PBEsol run on LaRu3Si2 (space group P6/mmm, #191), +1.5% biaxial strain parallel to (0001) (remark: doubtful) finished: mean in-plane stress σ∥ (positive = tensile) = 1.493 GPa